DFT results

Q: What does GGA-PBE give for Te substituting for Cl in a sheet of ScCl3 (1 in 24)?
A: The lattice constant a is 6.519 Å, the height between the outermost atoms is 3.463 Å, the mean distance from the doped site to its 2 nearest neighbours is 2.926 Å and the change in area per atom is 0.712 %.

Task: estimate the GGA-PBEsol result for a substitutional tin impurity at the hafnium site (SnHf) in Hf2CN (R-3m, rhombohedral) (25% Sn).
Answer: lattice constant a 3.264 Å, lattice constant c 17.05 Å, mean distance from the doped site to its 6 nearest neighbours 2.702 Å and change in volume per atom 11.22 %